Calculated properties

amorphous HfO2 on monolayer MoS2, Mo atom (bonded to 5 S at 2.37 to 2.40 Å; 2.3 Å from the defect's centre; 3.0 Å into the monolayer MoS2 from the other interface) at an S vacancy (charge -2; spin moment 2 μB; 1.5 Å into the monolayer MoS2 from the interface) in a stack by PBEsol ΔSCF on HSE06+D3(BJ) geometries (remark: atoms' shifts narrowly missed their lab check; one small model of the interface) -> contribution of initial-state effects to the molybdenum 3d XPS shift compared with the same atom without the defect -1.26 eV, final-state contribution to the Mo 3d core-level shift relative to the same atom without the defect -0.04 eV
a-SiO2 on monolayer MoS2, Mo atom (bonded to 5 S at 2.35 to 2.39 Å; 2.4 Å from the defect's centre; 3.0 Å into the monolayer MoS2 from the other interface) at an S vacancy (charge -1; spin moment 1 μB; 1.5 Å into the monolayer MoS2 from the interface) in a stack by PBEsol ΔSCF on HSE06+D3(BJ) geometries (remark: atoms' shifts narrowly missed their lab check; one small model of the interface; includes a wider rearrangement of the stack; atoms move off their sites) -> initial-state part of the Mo 3d shift (relative to the mean line inside the monolayer MoS2 without the defect) -0.65 eV, final-state (screening) part of the Mo 3d shift (relative to the mean line inside the monolayer MoS2 without the defect) -0.10 eV